Formula; Symmetry; System; Theory; Result
ferberite (FeWO4); -; (001) in-plane biaxial strain of +0.75%; r2SCAN; "largest O–ligand distance in the first coordination shell 2.128 Å; out-of-plane strain normal to (001) -0.553 %"
monoclinic BaBiO3; #12; uniaxial strain ε = -1.5% along [001]; HSE06; "largest O–ligand distance in the first coordination shell 2.318 Å; average strain perpendicular to the loading direction 0.504 %"